Calculated properties

(001) AuSn2 surface (space group C2/c, monoclinic), thickness t = 8.6 Å; DFT-PBEsol; electron work function: 4.37 eV
(110) Ti2Fe surface (space group I4/mmm, tetragonal), thickness t = 6.3 Å; hybrid DFT (HSE06); electron work function: 4.16 eV
(001) Sc2CoSiGe surface (space group C2/m, monoclinic), thickness t = 8.3 Å; DFT-PBEsol; electron work function: 3.50 eV
RhGe4 (space group P3121), (10-10) surface, 8.9 Å film; DFT-PBEsol; electron work function: 4.53 eV
V2S (space group P4/nmm, tetragonal), freestanding sheet, number of layers: 1; DFT (r2SCAN); electron work function: 4.34 eV
Ta6VFe (space group I4/mmm), (100) surface, 8.9 Å film; DFT-PBEsol; electron work function: 4.73 eV
Mn3Co5Ni2 (space group P4/mmm), (110) surface, 3.4 Å film; hybrid DFT (HSE06) (remark: not the ground state; doubtful); electron work function: 4.03 eV
(001) Ni2AuCu8 surface (space group C2/m, monoclinic), thickness t = 11.0 Å; DFT (r2SCAN); electron work function: 4.43 eV
millerite (nickel(II) sulfide) (space group R3m, rhombohedral), (11-20) facet, thickness t = 4.7 Å; DFT (r2SCAN); electron work function: 5.26 eV
Sr5Mg, film, in (10-10) orientation,, ~12 Å thick ({11-20} of the parent hexagonal lattice), outermost Sr replaced by Ba; DFT (r2SCAN); electron work function: 2.42 eV
(101) CuAl5 surface (space group P4/mmm, tetragonal), thickness t = 10.9 Å; DFT-PBEsol; electron work function: 4.21 eV
(100) Mg4Rh3Cu surface (space group I4/mmm, tetragonal), thickness t = 6.6 Å; DFT (r2SCAN); electron work function: 4.32 eV
UAs (space group Fm-3m), (001) surface, 14.2 Å film; rVV10; electron work function: 3.84 eV
(0001) IrCo2Al4 surface (space group R-3m, rhombohedral), thickness t = 6.5 Å; r2SCAN+rVV10; electron work function: 4.53 eV
(100) Mg3La2Pd2 surface (space group C2/m, monoclinic), thickness t = 4.8 Å; DFT (r2SCAN); electron work function: 2.57 eV
SrCa2Al, film, in (110) orientation,, thickness t ≈ 8 Å (ordered-cell indices), La substitution at the outermost Ca sites; hybrid DFT (HSE06); electron work function: 2.98 eV
Fe6Ge2P (space group P-62m), (10-10) surface, 21.8 Å film; DFT-PBEsol; electron work function: 4.72 eV
(101) Sc5MnCu4 surface (space group P4/mmm, tetragonal), thickness t = 12.5 Å; hybrid DFT (HSE06) (remark: doubtful); electron work function: 3.47 eV
(001) Ba4AgGe surface (space group C2/c, monoclinic), thickness t = 6.2 Å; r2SCAN+SOC; electron work function: 2.41 eV
(10-10) Zr3NiCu2Al3 surface (space group P-62m, hexagonal), thickness t = 11.2 Å; DFT-PBEsol; electron work function: 3.49 eV
(100) Ti2NiAl surface (space group I4/mmm, tetragonal), thickness t = 6.2 Å; DFT (LDA); electron work function: 4.16 eV
(110) Hf2ZrC3 surface (space group I4/mmm, tetragonal), thickness t = 4.6 Å; vdW-DF3-opt2 (remark: doubtful); electron work function: 3.37 eV
TiPd2Sn, film, in (110) orientation,, around 9 angstroms thick, outermost palladium swapped out for iron; DFT-PBEsol (remark: doubtful); electron work function: 4.08 eV
Ta5W4Mo (space group P4/mmm), (101) surface, 12.6 Å film; BEEF-vdW; electron work function: 4.23 eV
YSc2Te4, film, in (001) orientation,, thickness t ≈ 13 Å (ordered-cell indices), S substitution at the outermost Te sites; DFT-PBEsol; electron work function: 4.54 eV
(11-20) Pd2NiAu surface (space group R-3m, rhombohedral), thickness t = 6.9 Å; DFT-PBEsol; electron work function: 4.90 eV
(110) RhZn8 surface (space group I4/mmm, tetragonal), thickness t = 11.5 Å; vdW-DF-cx; electron work function: 4.43 eV
Nb3Mo2Ru, film, in (010) orientation,, film thickness ~14 Å, {110}-oriented with respect to the parent cubic axes, Pt in place of the outermost Ru; rev-vdW-DF2; electron work function: 4.69 eV
(11-20) TaWMo4Al2 surface (space group R-3m, rhombohedral), thickness t = 6.6 Å; DFT (r2SCAN); electron work function: 4.67 eV
(110) HfFePtAl surface (space group F-43m, cubic), thickness t = 4.4 Å; DFT-PBEsol; electron work function: 4.16 eV
SnTe5 (space group P2/m), (100) surface, 16.4 Å film; DFT (LDA); electron work function: 5.28 eV
(100) LaPdGe2Si surface (space group I4mm, tetragonal), thickness t = 4.4 Å; HLE17; electron work function: 4.84 eV